SevenNet-0 (machine-learned potential) gives Pb5Bi2O2 [P4/mmm] (remark: doubtful: it relaxed to a cell whose proportions differ from the given one's by over 8%) a minimum optical phonon frequency ω_min at the Γ point (imaginary modes negative) of -110.3 1/cm.
DFT (PBEsol) gives EuNi4Sb2 [R-3m] an a of 4.131 Å, a unit cell dimension c of 23.93 Å, a density of 8.879 g/cc, an average nearest-neighbor distance ⟨d_NN⟩ of 2.563 Å and a shortest Ni nearest-neighbor distance of 2.434 Å.
vdW-DF3-opt2 gives CsScS2 [P63/mmc] (at 0.5 GPa) a cell volume per atom of 25 Å3/atom.
PET-OMAD-S (machine-learned potential) gives CaPb2Te3 [P-3m1] a B_0 of 36 GPa.